{"formula": "amorphous oxide of In and Ga in the atomic ratio 1:2", "case": "O atom (bonded to 3 In and 1 Ga at 1.93 to 2.35 Å), quenched structure 3, no defects", "xc": "r²SCAN with semicore states", "remark": "such values missed their lab check; a learned potential made the glass; the sign means little, as η is near 1", "quadrupole coupling C_Q of ¹⁷O [MHz]": 1.29}
{"formula": "alpha-Al2O3", "sg": "R-3c", "case": "Pt on Al's site, net spin 0 μB at charge +1 and 1 μB at charge 0", "xc": "r²SCAN", "remark": "the carrier changes its orbital on the way; such barriers missed their lab check, and real ones can be far lower", "Marcus capture barrier (electron capture at charge +1) [eV]": 0.82, "classical capture barrier from the configuration-coordinate curves (hole capture at charge 0) [eV]": 0.75, "Marcus capture barrier (hole capture at charge 0) [eV]": 0.55}
{"formula": "Mo", "sg": "Im-3m", "case": "ordered alloy with silver at a site fraction x = 1/16 on the molybdenum sublattice, charge-neutral Mo₁₅Ag cell with Pm-3m symmetry, uniaxial tensile loading along [100], all other stress components relaxed to zero", "xc": "RPBE", "true tensile stress (at 12.5% tensile strain) [GPa]": 19.6, "true tensile stress (at 15% tensile strain) [GPa]": 18.4}
{"formula": "gaseous GaH(OH)", "case": "name: hydrido(hydroxo)gallium", "xc": "binary-encounter-Bethe (BEB) theory on Hartree-Fock orbitals with an ωB97M-V threshold", "remark": "this method missed its lab check", "peak total electron-impact ionization cross section [Å²]": 5.26}
{"formula": "In-Ga-Zn oxide (amorphous, 2:1:3 metal atomic ratio)", "case": "Ga atom (bonded to 4 O; 3.69 Å from the defect) at an O vacancy holding two H (charge 0; as two H on metals; the missing O was bonded to 2 In and 2 Zn; nearest metals In at 2.2 Å, In at 2.2 Å, Zn at 2.4 Å, Zn at 3.1 Å and Zn at 3.1 Å)", "xc": "LAK on r²SCAN geometries", "remark": "such values missed their lab check; a learned potential made the glass", "quadrupole coupling C_Q of ⁷¹Ga [MHz]": 8.1}
{"formula": "single Nb dopant replacing a host atom 1.9 Å under the Pd(100) surface", "xc": "rev-vdW-DF2", "remark": "this method missed its lab check on pure metals", "substitution energy (Nb taken from solid Nb, Pd returned to solid Pd) [eV]": -3.08, "segregation energy (from the like site 3.9 Å deep, negative if this site is favored) [eV]": -0.21}
{"formula": "HfZrO4", "sg": "Pc", "case": "Sr on Hf's site, net spin 1 μB at charge -1 and 0 μB at charge -2", "xc": "HSE06 + one-dimensional multiphonon theory", "remark": "one charge is never the lowest (negative U); the host also self-traps holes; from an extrapolated curve; near or past the s-wave limit, so it only shows fast capture; such values missed their lab check badly, and real capture can be far faster", "direct multiphonon capture cross-section at 300 K (hole capture at charge -2) [cm²]": 1e-13, "direct multiphonon capture cross-section at 150 K (hole capture at charge -2) [cm²]": 2.3e-13, "direct multiphonon capture cross-section at 450 K (hole capture at charge -2) [cm²]": 6.5e-14, "direct multiphonon capture coefficient at 300 K (hole capture at charge -2) [cm³/s]": 7.8e-07, "activation energy of the capture cross-section near 300 K (hole capture at charge -2) [eV]": -0.03}
{"formula": "aqueous cleavage of the Si-N bond of Si(OPO(OH)2)(OH)2-NHSiH3 (a cluster model of nitride in phosphoric acid) by H2F3⁻", "case": "plus 3 explicit H2O, etchant conc. 1 M, proceeding associatively", "xc": "r²SCAN-D4/SMD//B3LYP-D4", "remark": "this method missed its lab check; the change with temperature is unreliable; ωB97M-V's Si-N barriers are far below those from measured etch rates", "log10 of the Eyring rate per bond in s⁻¹ (80 °C, 1 mol/L of etchant)": 9.5}
{"formula": "Si-C bond cleavage of the Si(OH)₃-CH₂F cluster by molecular HF in aqueous solution (pristine or plasma-exposed low-k film model)", "case": "plus 3 explicit H2O, etchant conc. 1 M, proceeding associatively", "xc": "r²SCAN-D4/SMD//B3LYP-D4", "remark": "this method missed its lab check", "Gibbs energy barrier at 25 °C (largest rise from the reactants or any minimum reached first) [kJ/mol]": 132.5, "log10 of the Eyring rate per bond in s⁻¹ (25 °C, 1 mol/L of etchant)": -10.4}
{"formula": "vacant Si site near the SiO₂/Si(001) interface (structural model 3)", "case": "Si side of interface 1, 7.6 Å in, site bound to 4 Si", "xc": "HISS", "remark": "one site in one model; shallow levels aren't counted", "stable charge with the Fermi level at the VBM of Si [e]": 1, "stable charge with the Fermi level at the CBM of Si [e]": -2}
{"formula": "SiO₂ (amorphous, 4.1 surface F per nm²)", "case": "O atom (bonded to O and Si of the surface) of adsorbed atomic O, surface concentration Γ = 0.69 nm⁻²", "xc": "r²SCAN ΔSCF on r²SCAN+rVV10 geometries", "remark": "not checked against measurements; one small patch, and a learned potential made the glass; the surface is metastable, as it has a lower form; a bond of the surface opens; less sure, as electrons probably drifted into a level that the hole pulls down", "core-level O 1s binding-energy shift (relative to O bonded to 2 H in gaseous H2O) [eV]": -0.18, "final-state (screening) part of the O 1s shift (relative to O bonded to 2 H in gaseous H2O) [eV]": -2.83}
{"formula": "bare GaSb(110) surface", "case": "etch step (*Sb)2(*SbBr)GaBr → the surface without it + GaBr(g) (GaBr leaving; once the site has reacted with 1 Br2), surface unit cell of 1.58 nm²", "xc": "RPBE//r²SCAN+rVV10", "remark": "not checked against measurements; it's only for a move to another site", "reaction energy (to the adsorbed products, before desorption) [eV]": 0.44}
{"formula": "bare Ge(100), with buckled dimers (p(2×2))", "case": "band of the C-H stretch of CH3 bonded to N (the higher in wavenumber of 2 such; one mode per cell) at the reacting site after the step Hf(NEtMe)4 → Hf(NEtMe)3* + NEtMe*, 1.3 nm² cell", "xc": "r²SCAN+rVV10", "remark": "the product may have lower forms", "harmonic wavenumber [cm-1]": 2955, "anharmonic wavenumber (Morse estimate) [cm-1]": 2818, "harmonic wavenumber with D in place of H [cm-1]": 2182}
{"formula": "clean monoclinic HfO₂(-111) slab", "case": "F atom (in F4W; bonded to W, and to Hf of the surface; F-W 2.02 Å, F-surface Hf 2.17 Å) of the adsorbed product of the step WF5* → WF4* + F* (earlier: WF6 dissociates at its bond to F), surface concentration Γ = 0.76 nm⁻²", "xc": "HSE06 ΔSCF on r²SCAN+rVV10 geometries", "remark": "not checked against measurements; the product may have lower forms", "core-level F 1s binding-energy shift (relative to F bonded to W in gaseous WF6) [eV]": -2.59}
{"formula": "polar orthorhombic (Pca21) Hf0.5Zr0.5O2 with Se on 1.56% of the anion sites", "case": "stress-free, one quasi-random Hf16Zr16O63Se cell", "xc": "r²SCAN+rVV10", "density [g/cm³]": 8.257, "effective polar phonon frequency [cm-1]": 303}
{"formula": "adsorbed SiH₃N(CH₃)₂ on the Si-terminated tetragonal-phase WSi₂(112) slab with a preadsorbed N(CH₃)₂ coverage of 4.0 nm⁻²", "case": "1.24 nm² surface supercell", "xc": "rev-vdW-DF2", "net Bader charge on the adsorbate [e]": 0.01, "work function change on adsorption [eV]": -0.11, "highest harmonic wavenumber of the adsorbate [cm-1]": 3001}